* Mo4WS8Se2 (Cm), P_S center (site 4 of 8), substitution level 1/24: rVV10 (remark: doubtful: it relaxed to a cell whose proportions differ from the given one's by over 8%) substitution energy 1.6 eV